Simulation summary

1. hexagonal tungsten hafnium oxide WHfO4 [P-6m2, #187], using the WMoO4 cell parameters: PBE+D3(BJ) ⟨d_NN⟩ 2.044 angstrom, ⟨d_NN⟩ (Hf site, 6-fold coordination) 2.040 angstrom
2. Ta3VO10 [Amm2]: PBEsol (remark: doubtful) CBM effective mass 1.29 m₀
3. monoclinic ordered Ga0.25Al0.75N [Cm, #8], (001) plane strained biaxially by -1.5%: LDA m_h* (harmonic average over directions) 0.688 m₀, E_strain 5.980 meV per atom, average in-plane stress (tensile positive) -6.259 GPa
4. tetragonal MnHg intermetallic [P4/mmm, #123], using the PdHg cell parameters: PET-OMat-S (machine-learned potential) isotropic shear modulus μ (Hill approximation) 25.82 GPa, modulus of elasticity (Hill average) 69.46 GPa, elastic stiffness coefficient c11 99.80 GPa, elastic stiffness coefficient c12 47.12 GPa, elastic stiffness coefficient c13 73.88 GPa, elastic stiffness coefficient c33 95.95 GPa
5. B1 BaTe, +2.4% axial strain in the [001] direction: PBE calculated min. direct gap 1.972 eV
6. SiSCl2 [C2/m]: rVV10 volume 22.9 Å³/atom
7. rhombohedral lead titanium sulfide PbTiS3 [R3m, #160], +1% axial strain in the [11-20] direction: rev-vdW-DF2 cell parameter along the c axis 29.58 angstrom, calculated density 5.261 g cm⁻³, ⟨d_NN⟩ 2.533 angstrom, distance from lead to the closest atom in its first coordination shell 2.635 angstrom, longest center-to-vertex distance in the Pb coordination polyhedron 2.638 angstrom, mean ε_trans -0.260 % [measured: unstrained PbTiS3 (tetragonal): density 5.74 g/cm³ (calculated from X-ray cell)]
8. fcc Ac: r2SCAN density of states within about 0.2 eV of the Fermi energy 1.882 states/eV per atom, isotropic shear modulus μ (Hill approximation) 11.22 GPa, modulus of elasticity (Hill average) 28.85 GPa, elastic stiffness coefficient c11 31.33 GPa, elastic stiffness coefficient c12 18.06 GPa, elastic stiffness coefficient c44 15.94 GPa